* Nb4W3 (R-3m): r2SCAN bulk modulus 233 GPa
* Mg3Te2Se (Cc): r2SCANh computed bandgap 3.45 eV
* Hf3Zn3C (Fd-3m), (311) surface: r2SCAN surface energy γ 2.20 J/m²
* Mg2ZnTe3 (Cc): G0W0 with spin-orbit coupling computed bandgap 3.28 eV